DFT results

GGA-PBEsol gives the point defect Va_Sr^{0} in AlSr3O (Pm-3m) (40 atoms per supercell) a mean density of states in a window of roughly ±0.4 eV centred on E_F of 0.724 states/eV per atom.

r2SCAN+SOC predicts that Ag substituting for Y in ThSi2-type YSi2 (I41/amd) (1 in 18) has a mean density of states in a window of roughly ±0.4 eV centred on E_F of 0.414 states/eV per atom.

r²SCAN predicts that the point defect F_O in La5Si3O (Fmmm) (1 out of 4) (remark: doubtful: the cells may differ in a second way, such as a distortion that only some of them made, so their differences needn't come from the stated change) has a mean density of states in a window of roughly ±0.4 eV centred on E_F of 0.788 states/eV per atom.

v2-sregTM gives the point defect C_N (site 5 of 8) in CrMo2WN4 (P3m1) (12.5% C substitution) (remark: doubtful: the average over energy may be far from the value at the Fermi level itself, and can even change the other way) a mean density of states in a window of roughly ±0.4 eV centred on E_F of 0.412 states/eV per atom.

GGA-PBEsol gives the point defect Al_Ni (5-fold site) in Ni2UAs2 (Cmme) (1 out of 12) a mean density of states in a window of roughly ±0.4 eV centred on E_F of 1.449 states/eV per atom, a spin polarization near E_F of 68.25 %, a net μ_spin per cell of 13.41 μ_B and a maximum spin magnetic moment on a single atom of 2.197 μ_B.

AM05 gives the point defect He_i^{0} in PdCaAs2 (P21/m) (32 atoms per supercell) a mean density of states in a window of roughly ±0.4 eV centred on E_F of 0.351 states/eV per atom.

GGA-PBEsol gives In5CaO8 (F-43m) a mean density of states in a window of roughly ±0.4 eV centred on E_F of 0.100 states/eV per atom.

GGA-PBEsol predicts that Sc3As2 (Pnma) has a mean density of states in a window of roughly ±0.4 eV centred on E_F of 0.816 states/eV per atom.

HSE predicts that Pd5SnGe (P4/mmm) has a mean density of states in a window of roughly ±0.4 eV centred on E_F of 0.164 states/eV per atom.

GGA-PBEsol predicts that the point defect Va_Cu^{0} (next to 4 Al, 2 Cu and 2 V) in Al2Cu5V (Pmmm) (32 atoms per supercell) has a mean density of states in a window of roughly ±0.4 eV centred on E_F of 0.443 states/eV per atom, a net μ_spin per cell of 0.000 μ_B and a maximum spin magnetic moment on a single atom of 1.400 μ_B.

GGA-PBEsol predicts that the point defect Va_La^{0} in AuLaSrGe (F-43m) (32 atoms per supercell) has a mean density of states in a window of roughly ±0.4 eV centred on E_F of 0.473 states/eV per atom.

r²SCAN predicts that the point defect Mg_Mn in L12 Ni3Mn (Pm-3m) (25% Mg substitution) has a mean density of states in a window of roughly ±0.4 eV centred on E_F of 0.659 states/eV per atom, a spin polarization near E_F of -37.50 %, a net μ_spin per cell of 17.56 μ_B and a maximum spin magnetic moment on a single atom of 3.589 μ_B.

r²SCAN gives the point defect Cu_Pd (13-fold site) in Pd3Ge (I4/mcm) (1 out of 24) a mean density of states in a window of roughly ±0.4 eV centred on E_F of 0.281 states/eV per atom.

r2SCAN+rVV10 gives a neutral La-on-Mn antisite in La2MnIr3 (R-3m) (24-atom cell) a mean density of states in a window of roughly ±0.4 eV centred on E_F of 0.600 states/eV per atom, a spin polarization near E_F of -2.99 %, a net μ_spin per cell of 9.829 μ_B and a maximum spin magnetic moment on a single atom of 3.472 μ_B.

SOGGA gives the point defect Va_V^{0} (site 1 of 3) in W11V5 (P4/mmm) (32 atoms per supercell) a mean density of states in a window of roughly ±0.4 eV centred on E_F of 0.629 states/eV per atom.

GGA-PBEsol gives Hf2NbSb (P4/mmm) a mean density of states in a window of roughly ±0.4 eV centred on E_F of 0.664 states/eV per atom, a G_VRH of 73.34 GPa, a Hill Young's modulus E_H of 186.7 GPa, a second-order elastic constant C11 of 213.2 GPa, a second-order elastic constant C12 of 113.8 GPa and a second-order elastic constant C13 of 82.26 GPa.